compound & space group & case & functional & remark & theoretical band gap [eV] & experiment \\
\hline
trigonal Pt₂Ga₂Al (0001) surface & No. 164 & 10.3 Å film & HSE12 & - & 0.00 & - \\
monoclinic Y₆AsSe₅ (010) surface & No. 12 & 18.1 Å film & r2SCAN+SOC & - & 0.00 & - \\
tetragonal V₇Ru (100) surface & No. 139 & 4.2 Å film & HSE12 & - & 0.00 & - \\
AuBi & P63/mmc & (10-10) surface, 15.9 Å film & HSEsol & - & 0.00 & - \\
MnIr5 & Cmmm & (010) surface, 11.4 Å film & PBEsol+DMFT & - & 0.00 & - \\
orthorhombic Mg₃PtPd (010) surface & No. 63 & 15.9 Å film & optPBE-vdW & - & 0.00 & - \\
monoclinic NbTi₂Mo₂S₁₀ & No. 8 & ultrathin sheet, 1 layer & rVV10 & - & 0.00 & - \\
MnCoO4 & Imma & (110) surface, 6.0 Å film & HISS & - & 1.93 & - \\
ThZn4 & I4/mmm & (100) surface, 4.2 Å film & HSEsol & - & 0.00 & - \\
Y2ZrCo2 & Immm & (100) surface, 3.8 Å film & HSE06 & - & 0.00 & - \\
rhombohedral CaI₂ & No. 166 & ultrathin sheet, 1 layer & HSE06+D3 & - & 5.07 & bulk CaI2 (P-3m1): band gap 6.0 eV \\
monoclinic Ba₂CoB₂O₆ (100) surface & No. 12 & 12.5 Å film & HSE06 & not the ground state; doubtful & 3.95 & - \\
MgZrPdAg & F-43m & (110) surface, 4.6 Å film & r2SCAN & - & 0.00 & - \\
rhombohedral CdZn₂S₃ (11-20) surface & No. 160 & 3.9 Å film & HISS & - & 4.17 & - \\
tetragonal CoNi₂Al₂ & No. 139 & - & HISS & - & 0.00 & - \\
tetragonal CaIrAl₆ & No. 123 & - & PBEsol & - & 0.00 & - \\
trigonal SrLaZn₂Si₂ (11-20) surface & No. 164 & 4.2 Å film & HSE06 & - & 0.00 & - \\
RbScO₂ & - & thin film exposing the (110) face, about 10 Å thick (on the ordered crystal's own axes), with Cs for the outermost Rb & HISS & - & 4.38 & - \\
monoclinic ZrWMoN₂ (010) surface & No. 9 & 10.4 Å film & HSE06 & - & 0.00 & - \\
orthorhombic AgCu₂I₂Br₂ & No. 35 & - & MS-PBEl & - & 0.00 & - \\
monoclinic Zr₄N₅ (001) surface & No. 12 & 13.6 Å film & HSE06 & - & 0.00 & - \\
orthorhombic W₂S₂TeSe & No. 44 & - & HSE06+D3(BJ) & - & 0.58 & - \\
orthorhombic In₂Ga₃AsSb₄ (010) surface & No. 44 & 6.6 Å film & HISS & - & 0.49 & - \\
monoclinic Cu₃AgCd₂Si₂S₄Te₄ & No. 5 & - & HSE06 & - & 1.13 & - \\